Calculated properties

At the HSE06 level, a Ti substitutional on Hf neighboring a F substitutional on O in polar orthorhombic hafnium dioxide in Pca21 (charge -1, spin 1, on the O site with 3 Hf at a mean 2.10 Å, about C1 symmetry, nucleus: O with 3 Hf at 2.09 to 2.18 Å and 1 Ti at 2.23 Å, 2.23 Å from the atom with the most spin) (remark: the electron may be partly the host's own) shows an oxygen-17 hyperfine interaction tensor eigenvalue closest to zero of -0.60 MHz, a ¹⁷O principal hyperfine coupling constant (middle by magnitude) of 1.09 MHz, a ¹⁷O principal hyperfine coupling constant (largest in magnitude) of 2.81 MHz and a core contribution to the ¹⁷O Fermi contact term of 0.55 MHz.